Computed values

pristine Cu(100), surface Cu atom (bonded to 8 Cu, and to N of the adsorbate; level with the adsorbate-free surface's top heavy atom; one of 4 alike) beside reacted NF3 (split into FN (on Cu) and 2 × F (on Cu)), 0.99 nm⁻² coverage
functional: PBEsol ΔSCF on r2SCAN+rVV10 geometries
remark: its lab check passed, but had no case like this; other products may be lower
core-level Cu 2p3/2 binding energy (from the Fermi level, calibrated to one measured line): 932.52 eV
core-level Cu 2p3/2 binding-energy shift (relative to the substrate's own line): -0.29 eV